Calculated properties

ZnS2C2O6F6 (space group R-3); r²SCAN+D3(BJ); calculated band gap 6.71 eV
SrCaZr2O6 (space group Pmn21); DFT-PBEsol; volume 13.2 Å³ per atom
Ca₂BiAs (110) (space group #123), 12.5 Å slab; WC; density of states within about 0.2 eV of the Fermi level 0.520 states/eV per atom
Be₃ZnO₄ (space group #121), Hg at the Zn position, substituted fraction x = 1/4; DFT-HSE06; calculated widest gap near the Fermi level 4.574 eV; calculated gap between filled and empty levels 4.574 eV
Zn₃SSeTe (space group #44), P at the Se position, substituted fraction x = 1/5; DFT-r2SCAN; lattice constant a 4.055 Å; lattice constant b 3.971 Å; lattice constant c 17.31 Å; mean distance from the doped site to its 4 nearest neighbours 2.294 Å; change in volume per atom -0.974 %
CaF2 (space group Pnma), Pb substituting for Ca, 1 in 8; DFT (LDA) (remark: doubtful: it includes the strain energy of another functional's geometry); substitution energy 5.28 eV
CdAlInO₄ (space group #74); DFT-r2SCAN (remark: doubtful); hole mass (harmonic mean over directions) 1.442 m_e
Sc2AlNbO7 (space group Cm); r²SCAN+rVV10; mean electron mass 2.02 electron masses
Zr₅TiC₆ (100) (space group #12), 13.8 Å slab; HISS; density of states within about 0.2 eV of the Fermi level 0.087 states/eV per atom
GeS₂ (germanium(IV) sulfide) (space group #7), Pb at the Ge position (site 1 of 6), substituted fraction x = 1/12; GW (G₀W₀@r²SCAN); calculated widest gap near the Fermi level 2.632 eV; calculated gap between filled and empty levels 2.632 eV [expt.: undoped GeS2 (amorphous): optical gap = 3.07 eV]
In2B2PAs3 (space group Cm), neutral As vacancy (next to 2 B), 32-atom cell, from the pure elements; r²SCAN+rVV10; defect formation energy 0.81 eV
Sr₂Ag₅Ga₃ (space group #115), neutral Sr vacancy, vs. pure elements, 30 atoms/cell; BEEF-vdW (remark: doubtful: it includes the strain energy of another functional's geometry); defect formation energy 2.60 eV
CaFeNiAs₂ (100) (space group #119), 6.0 Å slab; WC (remark: not the ground state); density of states within about 0.2 eV of the Fermi level 0.741 states/eV per atom; spin polarisation near the Fermi level -24.11 %; largest spin moment on one atom 2.437 μB
RuIn₃ (space group #136); DFT-HSE06; calculated band gap 0.58 eV
Ca₂Sc₃InO₈ (space group #8); SevenNet-0 (machine-learned potential); volume 12.4 Å³ per atom
MgHfAs2 (space group R-3m); TM; density of states within about 0.2 eV of the Fermi level 0.186 states/eV per atom; mean Fermi velocity 6.067 10⁵ m/s
BaTlO6I (space group P312), neutral Cu interstitial, 27-atom cell; DFT-PBEsol; net spin moment of the cell 1 μB; largest spin moment on one atom 0.547 μB
WMo₂Cr (space group #99); r²SCAN+SOC; density of states within about 0.4 eV of the Fermi level 0.570 states/eV per atom
In₃Ga₃PAs₅ (space group #8); DFT (LDA) (remark: doubtful: it includes the strain energy of another functional's geometry); energy of formation -0.24 eV per atom
TiSi4TaC6 (space group P3m1), Ge substituting for Si (site 1 of 4), 1 in 16; r²SCAN+SOC (remark: doubtful: it includes the strain energy of another functional's geometry); substitution energy 1.26 eV
In₅GaTeSe₅ (space group #8), two-dimensional crystal, 1-layer; r²SCAN+D3(BJ); mean electron mass 0.19 electron masses
SrInN, thin film exposing the (100) face, thickness t ≈ 10 Å (ordered-cell indices); rev-vdW-DF2; density of states within about 0.2 eV of the Fermi level 0.262 states/eV per atom
Zn3SeTe2 (space group P63mc), (10-10) surface, 10.9 Å film; DFT-HSE06; mean distance to the nearest neighbour 2.527 Å; distance between the film's outermost nuclei 9.227 Å; shortest distance between two atoms 2.336 Å
YCo₃O₆ (space group #12), Cd at the Co position (site 1 of 2), substituted fraction x = 1/9; DFT-r2SCAN; lattice constant a 5.016 Å; lattice constant b 8.497 Å; lattice constant c 5.515 Å; mean distance from the doped site to its 6 nearest neighbours 2.185 Å; change in volume per atom 4.077 %